ClErH$_2$O$_2$ in P2$_1$/m by vdW-DF-cx (remark: 4f moments left out) -> areal magnetization of an isolated monolayer 0 μB per nm²
PrOI in P4/nmm by r2SCAN+D4 (remark: 4f moments left out) -> areal magnetization of an isolated monolayer 0 μB per nm²